DFT results

Within MACE-MPA-0 (machine-learned potential), ZnNi2IrSc2Hf2 (R3m) ((4+4) SL) is found to have a ΔEf of -0.57 eV/atom.
Ca3Ba3S5 (Cm) ((1+1) SL) was studied in SCAN+rVV10 (remark: doubtful: it includes the strain energy of another functional's geometry), where its ΔEf equals -2.17 eV/atom.
Within SevenNet-l3i5 (machine-learned potential), Ni8N (Fm-3m) is found to have a ΔEf of 0.04 eV/atom.
Within r2SCAN, ZnCo4Hf (F-43m) (remark: doubtful) is found to have a ΔEf of -0.20 eV/atom.